Simulation summary

[r²SCAN+U] Ba₂CeN₂ [R-3m]: net magnetization = 0.00 μ_B/atom
[r²SCAN] Na₆CrO₄(O₂)₂ [Pmn2₁]: net magnetization = 0.00 μ_B/atom
[r²SCAN] LaAgOTe [P4/nmm]: net magnetization = 0.00 μ_B/atom
[r²SCAN] Ba2Nb4O6N [I4/mmm]: net magnetization = 0.00 μ_B/atom
[PBEsol] BaNi₂B₂ [I4/mmm]: net magnetization = 0.00 μ_B/atom
[r²SCAN] Dy₂Mn₂O₇ [Fd-3m] (remark: 4f moments left out): net magnetization = 0.55 μ_B/atom
[r²SCAN] Rh₅AgSn₂ [I4₁/amd]: net magnetization = 0.00 μ_B/atom
[r²SCAN+rVV10] Hg3ZnTe4 [P-43m]: net magnetization = 0.00 μ_B/atom
[r²SCAN] NiPd₂ [P-3m1]: net magnetization = 0.00 μ_B/atom
[r²SCAN] SrCa₃Y₂Hf₈Cu₃Te₆ [Cmmm]: net magnetization = 0.00 μ_B/atom
[r²SCAN] Rb₃MnRh₂Hf₄O₁₄ [P-1] (remark: the magnetic order is undecided): net magnetization = 0.17 μ_B/atom
[r²SCAN+U] LiCoP₂O₇ [P2₁]: net magnetization = 0.00 μ_B/atom
[HSE06] YCu2ScTe4 [P3m1]: net magnetization = 0.00 μ_B/atom
[r²SCAN+rVV10] lead lutetium tantalate [R3]: net magnetization = 0.00 μ_B/atom
[r²SCAN] ScNiCu₂ [Pmmn]: net magnetization = 0.00 μ_B/atom
[r²SCAN] Ti₂Fe₃Zn [P-3m1]: net magnetization = 0.66 μ_B/atom
[HSE06+D3] KMo₂O₄F₅ [Pnma]: net magnetization = 0.00 μ_B/atom
[r²SCAN] NaInTe [Cmcm]: net magnetization = 0.00 μ_B/atom
[r²SCAN] GdScS3 [Pnma]: net magnetization = 0.00 μ_B/atom
[r²SCAN] La₃SnN [Pm-3m]: net magnetization = 0.00 μ_B/atom
[r²SCAN] HfNi₅ [P6/mmm]: net magnetization = 0.26 μ_B/atom
[r²SCAN+rVV10] CsPd₆Te₂ [P4/mmm]: net magnetization = 0.00 μ_B/atom
[r²SCAN+U] Al₂WO₆ [Pbcn]: net magnetization = 0.00 μ_B/atom
[r²SCAN] Y₆Sc₁₃Pt₄₅ [R3m] (remark: the magnetic order is undecided): net magnetization = 0.01 μ_B/atom
[r²SCAN] ScHf₄Ti₄N₁₁ [C2/m]: net magnetization = 0.00 μ_B/atom
[r²SCAN] TiRuGe [Pnma]: net magnetization = 0.00 μ_B/atom
[r²SCAN+rVV10] Ir2In3 [P-3m1]: net magnetization = 0.00 μ_B/atom
[r²SCAN+rVV10] Ba₄Te₃Br [I4/mmm]: net magnetization = 0.00 μ_B/atom
[r²SCAN+rVV10] Rh₂SnTe [P2₁]: net magnetization = 0.00 μ_B/atom
[r²SCAN] Sc₆Ta₃C₆S₂Br [P-3m1]: net magnetization = 0.00 μ_B/atom
[r²SCAN+rVV10] Bi2O3(SeO4) [P21/c]: net magnetization = 0.00 μ_B/atom
[r²SCAN] Cu₂Ga₂TeSe₃ [C2]: net magnetization = 0.00 μ_B/atom